MoPtSe2Te2, ultrathin sheet / LDA (remark: doubtful: it includes the strain energy of another functional's geometry) / formation energy from the elements -0.19 eV per atom
Mn2Ni4TlGa (space group R-3m) / PBEsol / V/N 12.7 A^3/atom
TiTaCoAl5 (space group P4/mmm) / PBE / lowest Γ-point phonon frequency excluding acoustic modes (imaginary reported as negative) 51.26 cm-1
MgZnO2 (space group Pmn21), -2% uniaxial strain along [010] / rigid-ion Morse (force field) / lowest Γ-point phonon frequency excluding acoustic modes (imaginary reported as negative) 117.5 cm-1
HfZr2TiSe8 (space group P2/m), +1% biaxial strain in the (100) plane / rev-vdW-DF2 / density of states N(E) averaged over approximately E_F ± 0.4 eV 0.236 states/eV per atom / total energy per atom referenced to zero strain 1.642 meV atom⁻¹ / average in-plane stress (tensile positive) 1.198 GPa
Zr3GeO8 (space group P4/mmm), at 4.5 GPa / LDA / length of lattice vector a 3.481 Å / unit-cell edge length c 9.859 Å / mass density 6.593 g cm⁻³ / mean nearest-neighbour distance 2.123 Å / ⟨d_NN⟩ (Ge site, 8-fold coordination) 2.096 Å
HfO2 (space group P42/nmc), +1.5% biaxial strain in the (001) plane / PET-MAD-S 1.6 (machine-learned potential) / total energy per atom referenced to zero strain 9.268 meV atom⁻¹ / average in-plane stress (tensile positive) 8.739 GPa
Si5C4Ge (space group Imm2) / optB88-vdW / density of states N(E) averaged over approximately E_F ± 0.2 eV 0.081 states/eV per atom